Calculated properties

intermetallic SrAl$_4$ (space group I4/mmm), Y atom occupying a Sr lattice site (Y$_{\mathrm{Sr}}$), substitution level 1/5; WC (remark: doubtful: it includes the strain energy of another functional's geometry); substitution energy 0.22 eV